Calculated properties

Task: estimate the HSE06 result for Mo-substitutional Bi in freestanding ML 2H-MoTe2 (remark: may be a broken-symmetry spin state; such sites, shapes and spins missed their lab check).
Answer: total magnetic moment (spin only) in charge state -2 1 μB

Q: What does HSE06 give for interstitial hydrogen close to the interface between SiO2 and GaN(1-100) (3.5 Å deep in the amorphous SiO2 measured from interface #2, number of bonds: 1 to O for charge +1 e, 1 to Si for charge -1 e) (remark: one site in one model)?
A: The spin-only total magnetic moment of the supercell, charge state -1 is 0.00 μB, the H–Si bond length, the shortest bond of the H atom, in charge state -1 is 1.468 Å and the q_IAO(H), charge state -1 is -0.19 e.

Q: What does HSE06 give for Au replacing one Si atom near the interface of the SiO2/Si(001) stack after H addition (3.6 angstroms inside the silicon from interface 1) (remark: one site in one model)?
A: The spin-only total magnetic moment of the supercell, charge state -1 is 1 μB and the max. Hirshfeld spin per atom (Au, q = -1) is 0.20 μB.

Q: What does r2SCAN+rVV10 give for free-standing monolayer h-BN with a 13-atom hole (the three rings about one B) whose 9 rim atoms each carry one H (92-atom sheet supercell)?
A: The total spin moment Ms is 0.00 μB, the radius of the widest straight channel through the sheet (to the nuclei) is 2.93 Å, the out-of-plane buckling is 0.76 Å and the largest displacement of an atom as the defect relaxes is 0.74 Å.

Q: What does HSE06 give for V_In near the Al2O3/In0.5Ga0.5As(001) interface (As-terminated In0.5Ga0.5As) (interface 2 (lower, As-terminated In0.5Ga0.5As (001) vs Al2O3), 5.4 Å into In0.5Ga0.5As, site with 4 As bonds) (remark: one site in one model; the defect moves or rebonds away from this site)?
A: The spin-only total magnetic moment of the supercell, charge state +1 is 0.00 μB and the shortest As···As separation across the vacancy, charge state +1 is 2.49 Å.

Q: What does HSE06 give for O vacancy with 2 added H atoms near the amorphous La2O3/amorphous SiO2 interface (1.8 Å into the a-La2O3 from interface 1) (remark: one site in one model; the passivant doesn't stay bonded at the defect; the defect moves or rebonds away from this site; its depth differs with its charge)?
A: The spin-only total magnetic moment of the supercell, charge state +4 is 0.00 μB.

Task: estimate the HSE06 result for a normal Si–Si bond carrying 2 additional F atoms close to the interface of Si4O5N2 on Si(001) (0.1 Å into the a-Si4O5N2 from interface 2) (remark: one site in one model).
Answer: spin-only total magnetic moment of the supercell, charge state 0 0.00 μB

Q: What does HSE06 give for a Si dangling bond (backed by two Si and one Ge, a centre of the Pb family) with added O near the interface of SiO2 on biaxially strained Si0.75Ge0.25(001) (in-plane lattice constant of Si) (at a depth of 0.9 Å in the Si0.75Ge0.25 from interface 1) (remark: one site in one model; the passivant also bonds to other atoms)?
A: The spin-only total magnetic moment of the supercell, charge state +1 is 0.00 μB, the O–Si bond length, the shortest bond of the O atom, in charge state +1 is 1.630 Å and the q_IAO(O), charge state +1 is -0.87 e.

Task: estimate the HSE06 result for an H-decorated regular Ge-Ge bond near the GeO2/Ge(001) interface (1.1 angstroms inside the germanium from interface 1) (remark: one site in one model; the passivant doesn't stay bonded at the defect; the defect moves or rebonds away from this site).
Answer: spin-only total magnetic moment of the supercell, charge state 0 1 μB, H–O bond length, the shortest bond of the H atom, in charge state 0 0.968 Å, q_IAO(H), charge state 0 0.39 e and max. Hirshfeld spin per atom (Ge, q = 0) 0.47 μB

Task: estimate the HSE06 result for a regular O atom (as a self-trapping site) near the interface of amorphous Al2O3 on amorphous InGa3Zn2O8 (5.8 Å into the amorphous InGa3Zn2O8 from interface 1, at a site bonded to 1 Ga + 2 In) (remark: one site in one model).
Answer: spin-only total magnetic moment of the supercell, charge state 0 0.00 μB

Q: What does HSE06 give for near-interface H interstitial in the o-Hf0.5Zr0.5O2(100)/a-SiO2 stack (6.4 Å deep in the amorphous SiO2 measured from interface #1, number of bonds: 1 to O for charge +1 e, 1 to Si for charge -1 e) (remark: one site in one model)?
A: The spin-only total magnetic moment of the supercell, charge state +1 is 0.00 μB, the H–O bond length, the shortest bond of the H atom, in charge state +1 is 0.974 Å and the q_IAO(H), charge state +1 is 0.45 e.

Task: estimate the HSE06 result for a regular C-C bond with added H and OH near the interface of SiO2 on the polar faces of 4H-SiC (model 4) (1.1 Å into the 4H-SiC from interface 1, the Si face, (0001), of 4H-SiC against SiO2) (remark: one site in one model).
Answer: spin-only total magnetic moment of the supercell, charge state 0 0.00 μB